Q: What does r2SCAN give for titanium molybdenum arsenide (TiMo₃As₄) (space group Pm)?
A: The permittivity at 633 nm (ε1) is 5.1 and the permittivity at 633 nm (ε2) is 19.

Q: What does r2SCAN give for lutetium ruthenium boride (LuRuB₄) (space group Pbam)?
A: The permittivity at 633 nm (ε1) is 9.5 and the permittivity at 633 nm (ε2) is 15.

Q: What does r2SCAN give for intermetallic VIrAl₂ (space group Fm3̄m)?
A: The permittivity at 633 nm (ε1) is 4.4 and the permittivity at 633 nm (ε2) is 6.3.

Task: estimate the r2SCAN+rVV10 result for gold tin selenide (AuSn₂Se₄) (space group Cc).
Answer: permittivity at 633 nm (ε1) 7.5 and permittivity at 633 nm (ε2) 7.1

Task: estimate the r2SCAN result for Sc₂TiNiCu₂Al₃ (space group Amm2).
Answer: permittivity at 633 nm (ε1) -3.6 and permittivity at 633 nm (ε2) 22

Q: What does r2SCAN give for intermetallic SrMg₄Au (space group Pmma)?
A: The permittivity at 633 nm (ε1) is -15 and the permittivity at 633 nm (ε2) is 15.

Q: What does r2SCAN give for intermetallic La₉Mg₅Ni₄ (space group P4/mmm)?
A: The permittivity at 633 nm (ε1) is -5.5 and the permittivity at 633 nm (ε2) is 17.

Q: What does r2SCAN give for calcium silver zinc germanide (CaAgZnGe₂) (space group I4̄m2)?
A: The permittivity at 633 nm (ε1) is 0.31 and the permittivity at 633 nm (ε2) is 17.